## fragmentation of surface-bound Ta(CH3C(CH2)(CH3)N) into adsorbed atomic tantalum and adsorbed CH3C(CH2)(CH3)N on the silicon-terminated TaSi2(10-12) facet
harmonic transition-state theory on RPBE//rev-vdW-DF2 results
remark: the saddle has no imaginary mode on a rigid slab; the surface itself rearranges
log10 kf(200 °C) in s⁻¹: -5.7
log10 kf(300 °C) in s⁻¹: -2.5
log10 kf(400 °C) in s⁻¹: -0.4
log₁₀(k_−1/s⁻¹), reverse step, per site with θ = 1 for each reacting adsorbate, T = 300 °C: 4.3

## fluorinated alpha-Al2O3(0001) with 15.3 bridging F/nm², following adsorption of 5.8 HF/nm², removal of one surface atom as H2O(g), 1.37 nm² cell
rev-vdW-DF2//r²SCAN+rVV10 results
remark: not checked against measurements; a rebuilt layer, which a real surface needn't reach; an upper bound
minimum removal energy over the sites sampled, any ligands coming from the surface: 1.50 eV

## isolated system of one neutral argon atom and one neutral krypton atom, lowest electronic state found, relative to the separate atoms
scalar-relativistic r²SCAN results
remark: this method missed its lab check on noble gases' repulsion below 80 eV
two-body interaction energy at 1.1 Å separation: 93.66 eV
two-body interaction energy at 1.2 Å separation: 65.72 eV
two-body interaction energy at 1.3 Å separation: 47.69 eV
two-body interaction energy at 1.4 Å separation: 35.72 eV
two-body interaction energy at 1.5 Å separation: 27.21 eV
two-body interaction energy at 1.6 Å separation: 20.42 eV

## surface step NH3* + F* → NH2* + HF* on the Al/Ni-terminated (110) face of NiAl
RPBE//rev-vdW-DF2 results
activation energy relative to the separately adsorbed reactants: 1.49 eV

## clean Si0.5Ge0.5(001)-2×1, band of the symmetric As-H stretch of AsH2 bonded to Si (one mode per cell) at the reacting site after the step AsH3(g) → AsH2* + H* (at the two atoms of one dimer (bare Si and bare Si)), 2.5 nm² cell
GGA-PBEsol results
remark: the product may have lower forms
average bond length for the stretching mode: 1.538 Å

## isolated system of one neutral carbon atom and one neutral gold atom, lowest electronic state found, classical scattering by the repulsive part of the potential, Au striking C at rest, by laboratory energy
scalar-relativistic r²SCAN results
remark: not checked against measurements
Sn(E = 1740 eV): 507 eV Å²
Sn(E = 5220 eV): 934 eV Å²
Sn(E = 17399 eV): 1580 eV Å²
Sn(E = 52197 eV): 2210 eV Å²

## amorphous mixed oxide of indium, gallium and zinc in the atomic proportions 2:2:1, O atom (bonded to 1 In and 2 Ga; to 1 In and 3 Ga without the defect; 3.11 Å from the defect) at interstitial H (charge +1; as a hydroxyl; nearest metals In at 2.4 Å, In at 2.6 Å, Ga at 2.7 Å, In at 3.1 Å and In at 3.3 Å)
r2SCAN meta-GGA results
remark: such values missed their lab check; a learned potential made the glass; includes a lasting rearrangement of the glass
¹⁷O NMR quadrupolar coupling parameter C_Q: 4.43 MHz
quadrupolar asymmetry: 0.66

## ring opening of SiF2O(SiH2O)2, a cluster model of strained SiO2, by OH⁻ in aqueous solution at the Si–O bond of SiF2-O, 3 further explicit waters, etchant at 1 mol/L, associative path
ωB97M-V/SMD//B3LYP-D4 results
remark: this method missed its lab check
electronic part (gas phase) of the Gibbs activation barrier at 25 °C: 11.4 kJ/mol
continuum solvation component of the Gibbs free energy barrier at 25 °C: 28.2 kJ/mol
ΔZPVE term in ΔG‡ (25 °C): -2.5 kJ/mol
thermal enthalpy contribution to the Gibbs free energy of activation at 25 °C: -2.2 kJ/mol
−TΔ‡S (25 °C): 2.4 kJ/mol